DFT results

With transition-state theory on rev-vdW-DF2//r2SCAN+rVV10, we obtain for the reaction SiH2Cl2(g) → SiH2Cl* + Cl* (dissociative adsorption; the two halves go to the two atoms of one dimer) at whichever two nearby dimer atoms give the lowest path (bare Si and bare Si) on bare Si(001)-2×1 surface (2.36 nm² cell) (remark: r2SCAN+rVV10 missed its lab check on barriers) a log10 of the rate of crossing the barrier in s⁻¹ (from the gas at 1 Torr, per free site, 400 °C) of 3.0, a log10 of the rate of crossing the barrier in s⁻¹ (from the gas at 1 Torr, per free site, 600 °C) of 2.6, a log10 of the rate of crossing the barrier in s⁻¹ (from the gas at 1 Torr, per free site, 800 °C) of 2.4, a log10 of the rate of crossing the barrier in s⁻¹ (from the gas at 1 Torr, per free site, 1000 °C) of 2.3, a log10 of the rate constant of crossing the barrier in s⁻¹ (from the adsorbed state, 400 °C) of 11.3 and a log10 of the rate constant of crossing the barrier in s⁻¹ (from the adsorbed state, 600 °C) of 11.4.